Calculated properties

crystal & space group & case & theory & remark & result \\
\hline
4H-silicon carbide & P6₃mc & chlorine substituting for carbon, polytype 4H, site C(h), charge state 0, 1 unpaired e⁻, avg. over directions & PBEsol (partly with r2SCAN force constants) + T-matrix and Boltzmann transport & the same calculation in r2SCAN missed its lab check; leaves out scattering by the defect's spin or reorientation; from a small supercell, whose images affect the defect strongly & lattice thermal conductivity at 300 K for a defect concentration of 1 × 10¹⁷ cm⁻³ 424 W/mK; phononic thermal conductivity at 300 K with 1 × 10¹⁸ defects per cubic centimeter 412 W/mK; κL at 300 K with 1 × 10¹⁹ defects/cm³ 337 W/mK; lattice heat conductivity for 1 × 10²⁰ defects per cubic centimetre at 300 K 189 W/mK; lattice thermal conductivity at 300 K for a defect concentration of 1 × 10²¹ cm⁻³ 85.9 W/mK \\
α-cristobalite SiO2(101) with 4.9 single silanols per nm² & - & band of the torsion of OH bonded to Si (one mode per cell) at the reacting site before the step Hf-O-H* + HfCl4 → Hf-O-HfCl3* + HCl (earlier: HfCl4 binds at O-H and loses Cl as HCl, then H2O replaces the grafted group's Cl with OH, releasing HCl (three times)), 1.6 nm² cell & r2SCAN+rVV10 & such values missed their lab check in r2SCAN+rVV10 & harmonic frequency 814 cm^-1 \\
antimonselite (antimony triselenide) & - & vanadium substituting for antimony, Wyckoff position 4c, coordinated by 5 Se at an average distance of 2.84 Å & r2SCAN+rVV10 & - & nearest-neighbour V–Se distance, charge state -1 2.56 angstrom; vanadium displacement from the lattice site in the -1 charge state 0.23 angstrom \\
reconstructed clean monoclinic HfO₂(001) in which each replaced O then gave way to 2 Br, at 0.9 per nm² & - & recoil ejection of Br from the surface, individual trajectory of bromine recoiling perpendicularly outward from the very top of the slab, initial kinetic energy 6.005 eV, 1 Br–Hf bond to the surface, 0 K, 1.06 nm² cell & r2SCAN molecular dynamics & the fragment may still share charge with the slab where its flight was stopped & F_restoring on Br at t = 14.9 fs 1.96 eV/Å; F_restoring on Br at t = 30.66 fs 2.02 eV/Å; F_restoring on Br at t = 45.26 fs 1.76 eV/Å; F_restoring on Br at t = 63.26 fs 1.42 eV/Å; F_restoring on Br at t = 84.26 fs 1.12 eV/Å; F_restoring on Br at t = 111.26 fs 0.73 eV/Å \\
interstitial H in amorphous In-Hf-Zn oxide (In:Hf:Zn = 3:1:2) & - & 145-atom sample no. 6 & r2SCAN + transition-state theory & a learned potential made the glass; the activation energy is too high, to judge by measurements on In-Ga-Zn oxides; corrected for the glass's own relaxation & log10(D [cm²/s]) (q = +1, T = 100 °C) -23.2; log10(D [cm²/s]) (q = +1, T = 200 °C) -18.4; log10(D [cm²/s]) (q = +1, T = 300 °C) -15.4; log10(D [cm²/s]) (q = +1, T = 400 °C) -13.2 \\
non-crystalline In–Ga–Zn oxide with [In]:[Ga]:[Zn] = 2:1:1 & - & O atom (bonded to 3 In and 1 Ga; 3.22 Å from the defect) at an O vacancy (charge 0; the missing O was bonded to 3 In and 1 Zn; nearest metals In at 1.8 Å, Zn at 2.1 Å, In at 2.3 Å, In at 2.3 Å and Ga at 3.3 Å) & r²SCAN & such values missed their lab check; a learned potential made the glass & C_Q(¹⁷O) -1.62 MHz; quadrupolar asymmetry parameter ηQ 0.53 \\
In-site-doped InP (F-43m) with 3.1×10²⁰ Ca atoms per cm³ (1.56% of that sublattice) & - & regular array of uncharged dopant atoms, r2SCAN+rVV10-optimized cell of the undoped host, spin-orbit effects omitted & r²SCAN & not checked against measurements & doped-to-undoped band velocity ratio at the Fermi surface, corrected for supercell band folding 0.86; Fermi-surface spectral weight of the unfolded band 89 %; Ca-projected weight of the band at EF 1.6 %; replaced-atom character of the undoped band at the Fermi surface 0.4 % \\
monoclinic ZrO2 & P21/c & Cu on Zr's site, net spin 1 μB at charge 0 and 0 μB at charge -1 & DD-r2SCAN & the spin is unsure; a lower electronic state was found; such barriers missed their lab check, and real ones can be far lower & activation barrier for capture of an electron at charge 0, Marcus model 1.72 eV \\
Hf on Si's site near the interface of Hf0.5Zr0.5O2/SiO2 on Si(001) & - & 0.1 Å into the amorphous Hf0.5Zr0.5O2 from interface 2, the first interface of SiO2 with Hf0.5Zr0.5O2, at a site bonded to 4 O, Fermi level at the VBM of Si, against hcp Hf and Si & r²SCAN & one site in one model; not converged with the cell's size; not checked against measurements & formation energy for a defect charge of 0 -2.14 eV; formation energy for a defect charge of -1 -0.13 eV \\
NH₂- and NH-covered beta-phase Si₃N₄(0001) (6.0 and 6.0 per nm², respectively) & - & C atom (in a molecule with no bond to the surface; bonded to N and 2 C; C-N 1.37 Å, C-C 1.40 to 1.41 Å) of intact adsorbed benzotriazole, 0.67 nm⁻² coverage & PBEsol ΔSCF on r2SCAN+rVV10 geometries & not checked against measurements & core-level C 1s binding-energy shift (relative to C bonded to N and 2 C in gaseous benzotriazole, 1.38, 1.40 and 1.41 Å from its heavy neighbours) -1.60 eV \\
cubic ScAl & Pm3̄m & palladium substituting for aluminum, chemical potentials bounded by the elemental phases or spontaneous vacancy formation, competing compounds not considered & optB86b-vdW on r2SCAN geometries & not checked against measurements & defect formation energy of dissolved Pd, Sc-rich chemical potentials, bulk Pd reference -1.54 eV; defect formation energy of dissolved Pd, Al-rich chemical potentials, bulk Pd reference -0.59 eV \\
gaseous GeF4(NH3) & - & name: amminetetrafluorogermanium & binary-encounter-Bethe (BEB) theory on G0W0 levels//ωB97X-D3(BJ) & not checked against measurements & σ_ion (total, electron impact, 200 eV) 9.16 Å²; σ_ion (total, electron impact, 500 eV) 5.95 Å²; σ_ion (total, electron impact, 1000 eV) 3.76 Å² \\
bare α-Al2O3(0001) & - & ordered monolayer of the carboxylic acid C8H8O2 (R-COOH → RCOO* + H*, R = benzyl, H* on a surface anion), 2.56 molecules per nm², 1 per cell & rev-vdW-DF2 & - & mean molecule–substrate bond count 2 per molecule; distance from the adsorbed molecule's O to the surface Al it is bonded to 1.83 angstrom; distance from the adsorbed molecule's C to the surface Al it is bonded to 2.37 angstrom \\
oxidation of SiF₃–Ge(SiH₃)₃ (SiGe model cluster) at the Si–Ge bond by CH3COOOH(aq) & - & stepwise oxidative pathway, 1 M etchant, 3 added explicit waters & ωB97M-V/C-PCM//B3LYP-D4 & this method missed its lab check & Gibbs free energy of the product complex relative to the separated reactants at 25 °C -415.4 kJ mol⁻¹ \\
MoO₂Cl₂ adsorbed on AlN(101̄0) with one NH₂ on each top Al and one H on each top N & - & associative (non-dissociative) adsorption at 1.08 nm⁻² & r2SCAN+rVV10 & not checked against measurements & binding energy to the surface (negative if bound) -1.63 eV \\
Pt2Al3 & P-3m1 & free-standing 1.17 nm thick (10-10) film, 10 atomic layers, both faces Al-terminated, 300 K, current along [1-210] & r²SCAN & not checked against measurements & G_ball/W (ΔEF = -0.2 eV) 5.74 G₀/nm; G_ball/W (ΔEF = -0.1 eV) 5.59 G₀/nm; G_ball/W (ΔEF = +0.1 eV) 4.90 G₀/nm; G_ball/W (ΔEF = +0.2 eV) 5.00 G₀/nm \\
orthorhombic MgZnO₂ & Pmc2₁ & rhenium substituting for zinc, chemically ordered alloy, growth conditions giving the lowest formation energy, Δμ(Re) = 0 eV, Δμ(Zn) = -0.82 eV with respect to elemental Re and Zn & r2SCAN with HSE06 band edges & the host itself is unstable; the chemical potentials are unsure; an unsure finite-size correction; not checked against measurements & E_f(q = +4, EF = E_VBM) -4.20 eV; E_f(q = +3, EF = E_VBM) -4.12 eV; formation energy (EF = Eg/2) 1.68 eV \\
HZO (HfZrO₄) & Pc & tantalum substituting for hafnium adjacent to interstitial oxygen, polar orthorhombic phase, Hf and Zr in alternate (001) planes, charge -2, spin 1/2, about C1 symmetry, nucleus: O with 1 Ta at 2.12 Å, 2 Zr at 2.17 to 2.21 Å and 1 Hf at 2.27 Å, 2.12 Å from the atom with the most spin & PBEsol on HSE06 geometries & - & isotropic hyperfine parameter a for ¹⁷O 0.91 MHz; axial component of the ¹⁷O hyperfine tensor, (A∥ − A_iso)/2 -3.03 MHz; eQV_zz/h at the ¹⁷O nucleus 1.32 MHz; net spin within the atom's Voronoi cell 0.032 electrons \\
wurtzite gallium nitride & - & manganese substituting for gallium adjacent to a vacant gallium site, charge +2, spin 5/2, about Cs symmetry, nucleus: Mn with 4 N at 1.68 to 1.87 Å, part of the defect and with the most spin & r2SCAN on HSE06 geometries & transition-metal guests' couplings missed their lab check; a state with opposed spins is lower; the ground state is unsure; the orbital term is left out, and may be large & ⁵⁵Mn isotropic hyperfine coupling constant -25.0 MHz; uniaxial hyperfine parameter b of manganese-55 (defined by A∥ = a + 2b) -12.8 MHz \\
diamond cubic Si & Fd-3m & Be on Si's site, charge -1, spin 1/2, about Cs symmetry, nucleus: Si with 1 Be at 2.21 Å and 3 Si at 2.35 to 2.38 Å, 3.64 Å from the atom with the most spin, mean of 2 alike & r2SCAN on HSE06 geometries & probably depends on the cell's size & net spin within the atom's Voronoi cell 0.026 electrons \\
polar orthorhombic (Pca21) Hf₀.₅Zr₀.₅O₂ with Ba on 6.25% of the cation sites and Nb on 12.5% of the cation sites & - & 0 GPa, one Hf₁₃Zr₁₃Nb₄Ba₂O₆₄ quasirandom supercell, spatially uniform +P to −P switching, tetragonal pathway & LDA & the same calculation in r2SCAN+rVV10 missed its lab check; real films switch at far lower fields & intrinsic Ec from the steepest slope of the path (forward) 12.9 MV/cm; backward intrinsic coercive field (maximum-slope estimate from the switching path) 13.3 MV/cm \\
CH₂OH(ads) → CHOH(ads) + H(ads) on HfN(100) with mixed Hf/N termination & - & - & rev-vdW-DF2 & - & length of the breaking C-H bond in the transition state 1.90 angstrom; magnitude of the imaginary frequency at the transition state in the rigid-slab approximation 809 cm^-1; q_Bader(ads) at the TS -0.96 e; ZPE difference between transition state and initial state -0.17 eV \\
the reaction Mo(acac)* + O* → Mo* + CH3C(O)2CHC(CH3)O* on Mo(111) & - & acac: acetylacetonate & harmonic transition-state theory on RPBE//rev-vdW-DF2 & the saddle is only one stage's, and another may be higher; DFT didn't follow the whole path & log10(kf/s⁻¹) at 200 °C, per site at unit coverages -3.8; log10(kf/s⁻¹) at 300 °C, per site at unit coverages -1.0; log10(kf/s⁻¹) at 400 °C, per site at unit coverages 1.0; lg(k_rev/s⁻¹) at 300 °C, site-normalised, unit coverages 4.3 \\
bixbyite indium(III) oxide & - & iridium substituting for indium, charge +2, spin 1, on the In site with 6 O at a mean 2.18 Å, about Ci symmetry, nucleus: O with 1 Ir at 2.01 Å and 3 In at 2.23 to 2.28 Å, 2.01 Å from the atom with the most spin, mean of 2 alike & PBEsol on HSE06 geometries & - & isotropic hyperfine parameter a for ¹⁷O -0.78 MHz; axial component of the ¹⁷O hyperfine tensor, (A∥ − A_iso)/2 -3.59 MHz; eQV_zz/h at the ¹⁷O nucleus -4.53 MHz; net spin within the atom's Voronoi cell 0.045 electrons \\